DFT results

transition-state theory on ωB97M-V//r²SCAN+rVV10 gives the reaction Si-H* + BuSH → Si-SBu* + H2 (BuSH = butanethiol) on (101) face of α-cristobalite (SiO<sub>2</sub>) bearing 4.9 silicon–hydrogen bonds per square nanometer (A = 1.63 nm², P = 10 Pa) (remark: r2SCAN+rVV10 missed its lab check on sticking probabilities) a log10 of the site-normalized net reaction rate in s⁻¹ at 150 °C, with competing channels neglected of -22.0, a log10 of the site-normalized net reaction rate in s⁻¹ at 250 °C, with competing channels neglected of -18.0, a log10 of the site-normalized net reaction rate in s⁻¹ at 350 °C, with competing channels neglected of -15.2 and a log10 of the site-normalized net reaction rate in s⁻¹ at 450 °C, with competing channels neglected of -13.2. transition-state theory on rev-vdW-DF2//r²SCAN+rVV10 predicts that the reaction Hf(NMe2)4 → HfC8H24N4(H)* (in which the surface's O-H bond parts, with what it took from the surface in brackets; Hf(NMe2)4 = tetrakis(dimethylamido)hafnium) at a full inhibitor layer of (dimethylamino)trimethylsilane (bound by SiMe3(NMe2) + H* → SiC3H9* + C2H7N; 2.5 per nm²), less one molecule per cell, on amorphous HfO<sub>2</sub> with 6.7 OH per 100 Å² of surface (A = 1.19 nm², P = 10 Pa) (remark: not checked against measurements; from a constrained structure, not a true saddle; one patch of a glass that a learned potential made; the product can fall back, so it assumes a further step that takes 1 s; with estimated vibrations) has a log10 of the site-normalized net reaction rate in s⁻¹ at 150 °C, with competing channels neglected of -9.1, a log10 of the site-normalized net reaction rate in s⁻¹ at 250 °C, with competing channels neglected of -11.4 and a log10 of the site-normalized net reaction rate in s⁻¹ at 350 °C, with competing channels neglected of -12.9. transition-state theory on rev-vdW-DF2//r²SCAN+rVV10 gives the reaction RuO4 → RuO3* + O* at a full inhibitor layer of iodoethane (bound by EtI → C2H5* + I*; 2.7 per nm²), less one molecule per cell, on bare Cu(111) (1.48 nm² cell, gas at 10 Pa) (remark: not checked against measurements; the product can fall back, so it assumes a further step that takes 1 s; with estimated vibrations) a log10 of the site-normalized net reaction rate in s⁻¹ at 150 °C, with competing channels neglected of -5.5, a log10 of the site-normalized net reaction rate in s⁻¹ at 250 °C, with competing channels neglected of -4.3 and a log10 of the site-normalized net reaction rate in s⁻¹ at 350 °C, with competing channels neglected of -3.5. transition-state theory on optB88-vdW//r²SCAN+rVV10 gives the reaction [C2H3O2]* + HfCp(OMe)3 → OMe* + [C2H3O2]Hf(C5H5)(OMe)2* (HfCp(OMe)3 = (cyclopentadienyl)trimethoxohafnium) at a full inhibitor layer of acetic acid (bound by AcOH → C2H3O2* + ½ H2; 7.6 per nm²) on pristine Ru(0001) (A = 1.57 nm², P = 10 Pa) (remark: not checked against measurements; from a constrained structure, not a true saddle; its electronic state is in doubt; the final products' energy is unknown; with estimated vibrations) a log10 of the site-normalized net reaction rate in s⁻¹ at 150 °C, with competing channels neglected of -56.8, a log10 of the site-normalized net reaction rate in s⁻¹ at 250 °C, with competing channels neglected of -47.0 and a log10 of the site-normalized net reaction rate in s⁻¹ at 350 °C, with competing channels neglected of -40.3. transition-state theory on rev-vdW-DF2//r²SCAN+rVV10 predicts that the reaction O-H* + MoO2Cl2 → O-MoO2Cl* + HCl at a full inhibitor layer of trichloro(propyl)silane (bound by Si(nPr)Cl3 + H* → SiC3H7Cl2* + HCl; 2.7 per nm²), less one molecule per cell, on amorphous Al<sub>2</sub>O<sub>3</sub> with 7.2 OH per 100 Å² of surface (A = 1.11 nm², P = 10 Pa) (remark: not checked against measurements; a higher saddle may lie on the way; one patch of a glass that a learned potential made; the slab has a lower form; with estimated vibrations) has a log10 of the site-normalized net reaction rate in s⁻¹ at 250 °C, with competing channels neglected of 1.4, a log10 of the site-normalized net reaction rate in s⁻¹ at 400 °C, with competing channels neglected of 0.8 and a log10 of the site-normalized net reaction rate in s⁻¹ at 550 °C, with competing channels neglected of 0.4. transition-state theory on optB88-vdW//r²SCAN+rVV10 predicts that the reaction Mo(PhEt)2 → C16H19Mo* + H* (by C-H scission; Mo(PhEt)2 = bis(ethylbenzene)molybdenum) at a full inhibitor layer of trimethoxy(propyl)silane (bound by Si(nPr)(OMe)3 → SiC5H13O2* + CH2O* + ½ H2; 2.0 per nm²), less one molecule per cell, on bare Mo(110) (1.54 nm² cell, gas at 10 Pa) (remark: not checked against measurements; from a constrained structure, not a true saddle; with estimated vibrations) has a log10 of the site-normalized net reaction rate in s⁻¹ at 150 °C, with competing channels neglected of 4.2, a log10 of the site-normalized net reaction rate in s⁻¹ at 250 °C, with competing channels neglected of 4.1 and a log10 of the site-normalized net reaction rate in s⁻¹ at 350 °C, with competing channels neglected of 4.1. transition-state theory on rev-vdW-DF2//r²SCAN+rVV10 gives the reaction HfCp2Cl2 → HfC10H10Cl* + Cl* (HfCp2Cl2 = dichlorobis(cyclopentadienyl)hafnium) on amorphous Ta<sub>2</sub>O<sub>5</sub> with 4.7 OH per 100 Å² of surface (A = 1.27 nm², P = 10 Pa) (remark: this method missed its lab check on sticking probabilities; one patch of a glass that a learned potential made; other bonds change too; the product can fall back, so it assumes a further step that takes 1 s; the slab has a lower form; with estimated vibrations) a log10 of the site-normalized net reaction rate in s⁻¹ at 150 °C, with competing channels neglected of 0.3, a log10 of the site-normalized net reaction rate in s⁻¹ at 250 °C, with competing channels neglected of -2.4, a log10 of the site-normalized net reaction rate in s⁻¹ at 350 °C, with competing channels neglected of -4.4 and a log10 of the site-normalized net reaction rate in s⁻¹ at 450 °C, with competing channels neglected of -5.8. transition-state theory on r²SCAN+rVV10 gives the reaction CF3COOH → O2CCF3* + H* (opening one of the surface's Si-N bonds) on amorphous Si<sub>3</sub>N<sub>4</sub> with 4.3×10¹⁴ cm⁻² NH<sub>2</sub> and 4.3×10¹⁴ cm⁻² NH (A = 1.16 nm², P = 10 Pa) (remark: this method missed its lab check on sticking probabilities; its edge-sharing tetrahedra may be unusually reactive; one patch of a glass that a learned potential made; the product can fall back, so it assumes a further step that takes 1 s; the slab has a lower form; with estimated vibrations) a log10 of the site-normalized net reaction rate in s⁻¹ at 150 °C, with competing channels neglected of 3.7, a log10 of the site-normalized net reaction rate in s⁻¹ at 250 °C, with competing channels neglected of 0.5, a log10 of the site-normalized net reaction rate in s⁻¹ at 350 °C, with competing channels neglected of -1.8 and a log10 of the site-normalized net reaction rate in s⁻¹ at 450 °C, with competing channels neglected of -3.4.